First-principles data

With r2SCAN meta-GGA, we obtain for Zn2GaSbO6 in #146 a maximum phonon frequency of 729 cm^-1, a maximum ωLO(Γ) of 725 cm^-1, an average phonon frequency ⟨ω⟩ of 359 cm^-1, a Debye temp. (from avg. phonon frequency) of 688 K, a maximum phonon gap width Δω_max of 26 cm^-1 and an energy of zero-point lattice vibrations of 66.7 meV/atom. With r2SCAN meta-GGA, we obtain for AgTiTeO6 in #15 a maximum phonon frequency of 726 cm^-1, a maximum ωLO(Γ) of 714 cm^-1, an average phonon frequency ⟨ω⟩ of 378 cm^-1, a Debye temp. (from avg. phonon frequency) of 724 K, a maximum phonon gap width Δω_max of 32 cm^-1 and an energy of zero-point lattice vibrations of 70.2 meV/atom. With r²SCAN+U, we obtain for V2OF5 in #1 a maximum phonon frequency of 851 cm^-1, a maximum ωLO(Γ) of 848 cm^-1, an average phonon frequency ⟨ω⟩ of 324 cm^-1, a Debye temp. (from avg. phonon frequency) of 622 K, a maximum phonon gap width Δω_max of 159 cm^-1 and an energy of zero-point lattice vibrations of 60.3 meV/atom. Calculations on LaOS in #64 with r2SCAN meta-GGA yield a maximum phonon frequency of 508 cm^-1, a maximum ωLO(Γ) of 508 cm^-1, an average phonon frequency ⟨ω⟩ of 238 cm^-1, a Debye temp. (from avg. phonon frequency) of 456 K, a maximum phonon gap width Δω_max of 14 cm^-1 and an energy of zero-point lattice vibrations of 44.2 meV/atom. Calculations on Ba2IrTaO6 in #225 with r2SCAN meta-GGA yield a maximum phonon frequency of 807 cm^-1, an average phonon frequency ⟨ω⟩ of 317 cm^-1, a Debye temp. (from avg. phonon frequency) of 609 K, a maximum phonon gap width Δω_max of 122 cm^-1, an energy of zero-point lattice vibrations of 59.0 meV/atom and a specific isochoric heat capacity cv at T = 298 K of 0.269 J/g·K. Calculations on Ca2MnWO6 in P21/c with r²SCAN+U yield a maximum phonon frequency of 801 cm^-1, an average phonon frequency ⟨ω⟩ of 334 cm^-1, a Debye temp. (from avg. phonon frequency) of 640 K, a maximum phonon gap width Δω_max of 79 cm^-1, an energy of zero-point lattice vibrations of 62.1 meV/atom and a specific isochoric heat capacity cv at T = 298 K of 0.474 J/g·K. Calculations on inverse spinel magnesium gallate in #74 with r2SCAN meta-GGA yield a maximum phonon frequency of 752 cm^-1, a maximum ωLO(Γ) of 752 cm^-1, an average phonon frequency ⟨ω⟩ of 401 cm^-1, a Debye temp. (from avg. phonon frequency) of 770 K, a maximum phonon gap width Δω_max of 0 cm^-1 and an energy of zero-point lattice vibrations of 74.6 meV/atom. Calculations on RbMnP in #129 with r²SCAN+rVV10 yield a maximum phonon frequency of 320 cm^-1, a maximum ωLO(Γ) of 320 cm^-1, an average phonon frequency ⟨ω⟩ of 165 cm^-1, a Debye temp. (from avg. phonon frequency) of 316 K, a maximum phonon gap width Δω_max of 60 cm^-1 and an energy of zero-point lattice vibrations of 30.6 meV/atom. Calculations on SrLaAl3O7 in #35 with r2SCAN meta-GGA yield a maximum phonon frequency of 960 cm^-1, a maximum ωLO(Γ) of 960 cm^-1, an average phonon frequency ⟨ω⟩ of 410 cm^-1, a Debye temp. (from avg. phonon frequency) of 786 K, a maximum phonon gap width Δω_max of 61 cm^-1 and an energy of zero-point lattice vibrations of 76.2 meV/atom. Calculations on Ba2BiMnS5 in #36 with r²SCAN+rVV10 (remark: may be too low, without LO-TO splitting) yield a maximum phonon frequency of 359 cm^-1. With r2SCAN meta-GGA, we obtain for Na2TiSi4O11·2H2O in P4212 a maximum phonon frequency of 3599 cm^-1, a maximum ωLO(Γ) of 3599 cm^-1, an average phonon frequency ⟨ω⟩ of 671 cm^-1, a Debye temp. (from avg. phonon frequency) of 1287 K, a maximum phonon gap width Δω_max of 1833 cm^-1 and an energy of zero-point lattice vibrations of 124.7 meV/atom. Calculations on In3GaP4 in P-43m with r2SCAN meta-GGA yield a maximum phonon frequency of 354 cm^-1, a maximum ωLO(Γ) of 352 cm^-1, an average phonon frequency ⟨ω⟩ of 215 cm^-1, a Debye temp. (from avg. phonon frequency) of 413 K, a maximum phonon gap width Δω_max of 108 cm^-1 and an energy of zero-point lattice vibrations of 40.0 meV/atom. Calculations on beryllium selenide in #136 with r2SCAN meta-GGA yield a maximum phonon frequency of 610 cm^-1, a maximum ωLO(Γ) of 610 cm^-1, an average phonon frequency ⟨ω⟩ of 315 cm^-1, a Debye temp. (from avg. phonon frequency) of 605 K, a maximum phonon gap width Δω_max of 130 cm^-1 and an energy of zero-point lattice vibrations of 58.6 meV/atom. With r²SCAN+U, we obtain for Sr2NbVO6 in #87 a maximum phonon frequency of 806 cm^-1, an average phonon frequency ⟨ω⟩ of 326 cm^-1, a Debye temp. (from avg. phonon frequency) of 626 K, a maximum phonon gap width Δω_max of 81 cm^-1, an energy of zero-point lattice vibrations of 60.7 meV/atom and a specific isochoric heat capacity cv at T = 298 K of 0.477 J/g·K. Calculations on K2Mn(SeO3)2 in R-3m with r²SCAN+U yield a maximum phonon frequency of 822 cm^-1, a maximum ωLO(Γ) of 819 cm^-1, an average phonon frequency ⟨ω⟩ of 301 cm^-1, a Debye temp. (from avg. phonon frequency) of 578 K, a maximum phonon gap width Δω_max of 217 cm^-1 and an energy of zero-point lattice vibrations of 56.1 meV/atom. With r2SCAN meta-GGA, we obtain for K3GdF6 in #14 a maximum phonon frequency of 461 cm^-1. Calculations on CsFe3(SeO3)2F6 in #164 with r²SCAN+U yield a maximum phonon frequency of 840 cm^-1, a maximum ωLO(Γ) of 840 cm^-1, an average phonon frequency ⟨ω⟩ of 314 cm^-1, a Debye temp. (from avg. phonon frequency) of 603 K, a maximum phonon gap width Δω_max of 56 cm^-1 and an energy of zero-point lattice vibrations of 58.5 meV/atom. With r2SCAN meta-GGA, we obtain for Ta2Mo2C3 in #12 a maximum phonon frequency of 731 cm^-1, an average phonon frequency ⟨ω⟩ of 366 cm^-1, a Debye temp. (from avg. phonon frequency) of 701 K, a maximum phonon gap width Δω_max of 317 cm^-1, an energy of zero-point lattice vibrations of 68.0 meV/atom and a specific isochoric heat capacity cv at T = 298 K of 0.221 J/g·K. Calculations on C40 tantalum digermanide with r2SCAN meta-GGA yield a maximum phonon frequency of 262 cm^-1, an average phonon frequency ⟨ω⟩ of 165 cm^-1, a Debye temp. (from avg. phonon frequency) of 316 K, a maximum phonon gap width Δω_max of 0 cm^-1, an energy of zero-point lattice vibrations of 30.7 meV/atom and a specific isochoric heat capacity cv at T = 298 K of 0.217 J/g·K. Calculations on double perovskite LiLa2TaO6 with r2SCAN meta-GGA yield a maximum phonon frequency of 740 cm^-1, an average phonon frequency ⟨ω⟩ of 312 cm^-1, a Debye temp. (from avg. phonon frequency) of 598 K, a maximum phonon gap width Δω_max of 77 cm^-1, an energy of zero-point lattice vibrations of 58.0 meV/atom and a specific isochoric heat capacity cv at T = 298 K of 0.358 J/g·K. Calculations on Mg2SnSiP4 in #82 with r2SCAN meta-GGA yield a maximum phonon frequency of 488 cm^-1, a maximum ωLO(Γ) of 488 cm^-1, an average phonon frequency ⟨ω⟩ of 264 cm^-1, a Debye temp. (from avg. phonon frequency) of 506 K, a maximum phonon gap width Δω_max of 56 cm^-1 and an energy of zero-point lattice vibrations of 49.0 meV/atom. Calculations on CuPdO2 in #53 with r2SCAN meta-GGA yield a maximum phonon frequency of 635 cm^-1, a maximum ωLO(Γ) of 633 cm^-1, an average phonon frequency ⟨ω⟩ of 348 cm^-1, a Debye temp. (from avg. phonon frequency) of 667 K, a maximum phonon gap width Δω_max of 14 cm^-1 and an energy of zero-point lattice vibrations of 64.7 meV/atom. Calculations on Sr3MgIr2O9 in #164 with r2SCAN meta-GGA (remark: has imaginary modes; may be too low, without LO-TO splitting) yield a maximum phonon frequency of 803 cm^-1. Calculations on HfZr3O8 in #121 with r2SCAN meta-GGA yield a maximum phonon frequency of 740 cm^-1, a maximum ωLO(Γ) of 740 cm^-1, an average phonon frequency ⟨ω⟩ of 365 cm^-1, a Debye temp. (from avg. phonon frequency) of 700 K, a maximum phonon gap width Δω_max of 0 cm^-1 and an energy of zero-point lattice vibrations of 67.8 meV/atom.